Simulation summary

Within r2SCAN meta-GGA, Ga₂AlBAs₄ (R3m, No. 160) is found to have an energy of formation of -0.26 eV per atom.

Ti3InS6 (P-3m1) was studied in r2SCAN meta-GGA, where its density of states within about 0.4 eV of the Fermi level equals 0.372 states/eV per atom.